Simulation summary

Task: estimate the PBEsol result for the (001) surface of ZrIr (Cmcm) (8.6 Å film).
Answer: work function 4.24 eV

Task: estimate the rev-vdW-DF2 result for ordered Si0.5Sn0.5(001) surface (Fmmm) (11.0 Å layer with hydrogen surface passivation).
Answer: work function 4.21 eV